Nb3Co3CuInSn2 (010) (Imm2, orthorhombic), treated as non-magnetic | r²SCAN (remark: may be polar) | surface energy σ: 2.03 J/m^2
Co17Ag20GaGe3 (0001) (P-3, trigonal), slab: large | r²SCAN | energy of adsorption of CH3 (r²SCAN meta-GGA): 0.97 eV
Sc9Hg4B16 (P-6m2, hexagonal) | r²SCAN | ΔHf: -0.77 eV/atom
Ni3Ir13 (001) (Amm2, orthorhombic) | r²SCAN | r²SCAN ΔE_ads(H): -0.68 eV | r²SCAN ΔE_ads(O): 0.38 eV | hydrogen adsorption energy minus oxygen adsorption energy with the r2SCAN meta-GGA functional: -1.06 eV
T′-praseodymium cuprate (I4/mmm, tetragonal) | r²SCAN | density: 6.92 g/cm³ | decomposition energy (negative if stable): -13 meV/atom
Zr4VMo12SbO48 (P3, trigonal) | r2SCAN+rVV10 | magnetic moment per atom: 0.00 μB/atom
PbGd2ZrO7 (Imma) | r²SCAN | maximum local moment m_max: 6.88 μ_B | magnetic polarization J: 0.00 T | lowest energy among non-FM spin configurations, referenced to FM: -2 meV per magnetic atom
Si3O3N2 (Cmc21, orthorhombic) | r²SCAN | ΔHf: -2.27 eV/atom
Sn3Ta7O20 (C2/c) | r²SCAN | bulk modulus B: 129 GPa
Mg7Zn3Ni5O15 (P1, triclinic) | r2SCANh | ΔHf: -2.21 eV/atom
Mg3ZnIn8S16 (Pm) | r2SCAN+rVV10 | ΔHf: -0.99 eV/atom
CuNb2O6 (copper niobate) (Immm, orthorhombic) | r²SCAN | maximum local moment m_max: 0.65 μ_B | magnetic polarization J: 0.00 T | lowest energy among non-FM spin configurations, referenced to FM: -11 meV per magnetic atom
Ni26Pt5AuSnGe30B (Pm, monoclinic) | r²SCAN | ΔHf: -0.25 eV/atom
Hf3Zr2Nb3N8 (Cmme) | r²SCAN | magnetic moment per atom: 0.00 μB/atom
Ag16Cd7Mn2Sn7Te24S6I2 (Cm, monoclinic) | r²SCAN | average volume per atom: 32.0 Å^3/atom
NiTe3 (Pnnm) | r2SCAN+rVV10 | ΔHf: -0.13 eV/atom